We ran PBEsol ΔSCF on r2SCAN+rVV10 geometries on an As atom (bonded to 3 H, and to Mo of the surface) of intact adsorbed AsH3 on Mo(110), with half a layer of O in threefold hollows (2×1) (coverage 0.89 per nm²) (remark: its lab check passed, but had no case like this; its calibration, in a metal, may not carry over; at best metastable, as a reacted form is lower) and found that its core-level As 3d5/2 binding energy (from the Fermi level, calibrated to one measured line) is 42.52 eV.
When a surface As atom (bonded to 3 Ga, and to Hf of the adsorbate; 0.3 Å below the adsorbate-free surface's top heavy atom; one of 2 alike) beside the adsorbed product of the step Hf(NMe2)4 → Hf(NMe2)3* + NMe2* on bare GaAs(110) (coverage 0.74 per nm²) is calculated with r2SCAN ΔSCF on r2SCAN+rVV10 geometries (remark: its lab check passed, but had no case like this; its calibration, in a metal, may not carry over; the product may have lower forms), the core-level As 3d5/2 binding energy (from the vacuum level of the adsorbate-free surface, calibrated to one measured line) is 45.65 eV.